Computed values

With DFT-r2SCAN, we obtain for Li2BaGe (#59) a cell volume per atom of 25.1 Å³ per atom. Calculations on SrTa2H6 (#227) with DFT-r2SCAN yield a cell volume per atom of 10.0 Å³ per atom. Calculations on Co2Zn (P-3m1) with r2SCAN+rVV10 yield a ΔE_f of 0.03 eV/atom. Calculations on an As2O3(101) slab (#4) with r2SCAN+rVV10 yield a surface formation energy of 0.51 J m-2. With DFT-HSE06, we obtain for KClF6 (R-3) a computed VBM–CBM gap of 4.48 eV. Calculations on ScGa4N5 (Pmn21) with DFT-r2SCAN yield a cell volume per atom of 11.5 Å³ per atom. Calculations on Cr2GeN (Cmcm) with DFT-r2SCAN yield a ΔE_f of -0.35 eV/atom. Calculations on Y3RuSb6 (#4) with r2SCAN+rVV10 yield a crystallographic density D_x of 6.73 g/cc, an energy relative to the most stable decomposition products of 70 meV per atom, an atomization energy per atom of 4.51 eV/atom and a N(E_F) of 0.10 per eV per atom. Calculations on Mg3MoO6 (#146) with DFT-r2SCAN yield a modulus of elasticity in shear of 79 GPa and a Young modulus of 202 GPa. Calculations on SrN2 (Immm) with DFT-r2SCAN yield a ΔE_f of -0.56 eV/atom. With r2SCAN+rVV10, we obtain for Sc2SnTe5 (#2) a ΔE_f of -0.95 eV/atom. With DFT-r2SCAN, we obtain for Ba2BeO3 (P-1) a magnetization M of 0.00 μ_B/atom. Calculations on Co4PdZn5 (#4) (double counting: fixed, bands: r2scan, kelvin: 600) with r2SCAN+DMFT at 600 K with a fixed double counting yield a magnetic-ion contribution to the states at the poorer edge of the DMFT gap (0 if there is no gap or a wide band sets it) of 0.00 %. With DFT-r2SCAN, we obtain for the (221) surface of Pa2ZnSi2 (P4/mbm) a surface formation energy of 1.61 J m-2. Calculations on LiZn2FeTe4 (I-42m) with r2SCAN+rVV10 yield a largest local moment of 3.58 μ_B, a magnetic polarization J of 0.00 T and an energetic preference for ferromagnetism over the lowest-lying alternative ordering of -90 meV per magnetic atom. Calculations on NbWCo2 (#160) with DFT-r2SCAN yield a largest local moment of 1.90 μ_B, a magnetic polarization J of 0.02 T, a magnitude of the spin polarisation P at the Fermi energy of 1 % and an energetic preference for ferromagnetism over the lowest-lying alternative ordering of -5 meV per magnetic atom.